| Compound | Space group | Method | Remark | Minimum optical phonon frequency ω_min at the Γ point (imaginary modes negative) [cm^-1] |
|---|---|---|---|---|
| Sc2ZrAl5 | I4/mmm, #139 | SevenNet-0 (machine-learned potential) | - | 119.1 |
| BaMgPt2Al | I-4m2 | PBEsol | - | 84.29 |
| Ru2PtAl3 | P4/mmm, #123 | PET-OMat-S (machine-learned potential) | - | 85.22 |
| ScSnTe | P4/nmm, #129 | PBEsol | - | 37.51 |
| Co4Pd | P-3m1, #164 | PBEsol | - | 46.90 |
| Pd3Ag8 | C2/m | PET-OMat-S (machine-learned potential) | - | 53.42 |
| VMn2Zn | P4/mmm | r2SCAN | doubtful | 169.4 |
| Pd4Cu5 | Immm, #71 | MEAM (force field) | - | 55.75 |
| Pd2CuIn4 | R-3m, #166 | SevenNet-l3i5 (machine-learned potential) | - | 45.70 |
| RhSn2 | Fm-3m, #225 | PBEsol | - | 143.4 |
| Ag3Cu2 | I4/mmm, #139 | MACE-MPA-0 (machine-learned potential) | - | 73.27 |
| Ta4WRu | P4/mmm | PET-OMat-S (machine-learned potential) | - | 71.29 |
| In3Al2P5 | Cm, #8 | PBEsol | - | 61.25 |
| SrNiCu2 | R3m, #160 | PBEsol | - | 65.35 |
| Ta5VMo4 | P4/mmm, #123 | SevenNet-0 (machine-learned potential) | - | 37.34 |
| Cd3Zn2SeTe4 | Imm2, #44 | PET-MAD-S 1.6 (machine-learned potential) | - | 30.41 |
| V2Pt3 | I4/mmm | MEAM (force field) | - | 97.53 |
| Li2TeF6 | P-31m | PBEsol | doubtful | 60.06 |
| W5As4 | I4/m, #87 | PET-MAD-S 1.6 (machine-learned potential) | - | 89.58 |
| PtCu6 | R-3m, #166 | PBEsol | - | 91.65 |
| Zr2PtGa2 | P4/mbm, #127 | PBEsol | - | -57.65 |
| Y3Pt2AgIn3 | P-62m | MACE-MPA-0 (machine-learned potential) | - | 68.39 |
| La3Pd6Zn2Al | P-3m1, #164 | PBEsol | - | 40.68 |
| SrPtGa | P-6m2, #187 | PBEsol | - | 84.49 |